ZrCaP2 (R-3m, No. 166); PET-OMAD-S (machine-learned potential) (remark: without LO-TO splitting); top zone-centre optical mode: 320 cm^-1
Al5P4Sb (Cm), on the lattice of Ga5P4Sb; r²SCAN; frequency of the lowest Γ-point optical mode (negative values denote imaginary frequencies): 76.37 cm^-1
Ir4Cu3Si2 (P-3m1, No. 164); PBEsol; calculated bandgap: 0.00 eV
ordered Cd0.2Mg0.4Zn0.4S0.4Te0.6 (Cm, No. 8); r2SCAN+rVV10; E_f: -0.87 eV atom⁻¹
Y2MgGeN4 (I-42m, No. 121); vdW-DF-cx; modulus of rigidity (Hill average): 21.84 GPa; modulus of elasticity (Hill average): 61.02 GPa; elastic constant C11: 168.2 GPa; elastic constant C12: 94.26 GPa; elastic constant C13: 109.4 GPa
Cd2BeTe3 (P3m1, No. 156), +1.2% biaxial strain in the (0001) plane; PBEsol+D3(BJ); calculated minimum direct band gap: 1.209 eV
Ti2ZnN (R-3m); HSE12s; calculated bandgap: 0.00 eV
RhEuSi (P4/nmm, No. 129); PBEsol; near-Fermi-level density of states (DOS, window half-width ≈ 0.2 eV): 1.199 states/eV per atom; spin polarization around the Fermi energy: 54.92 %; modulus of rigidity (Hill average): 49.12 GPa; modulus of elasticity (Hill average): 121.0 GPa; elastic constant C11: 169.9 GPa; elastic constant C12: 68.37 GPa